tetragonal CrCoAl [I4mm] was studied in MACE-MPA-0 (machine-learned potential) (remark: doubtful: it relaxed to a cell whose proportions differ from the given one's by over 8%), where its average volume per atom equals 11.8 A^3/atom.
Within PBEsol+DMFT, SrMgPd2Si2 [P-3m1] is found to have a max. long-lived d moment (PM state) of 0.012 Bohr magnetons, a largest instantaneous d-shell moment m_inst of 0.671 Bohr magnetons and an effective mass enhancement of 1.005.
TiZnGa [P63/mmc] was studied in r²SCAN+D3(BJ)-ATM, where its N(E) within ~0.4 eV of EF equals 0.409 states/eV per atom.
Within BEEF-vdW, trigonal PdPt2NiSiGe [P3m1] (3 + 3 superlattice) is found to have a N(E) within ~0.4 eV of EF of 0.327 states/eV per atom.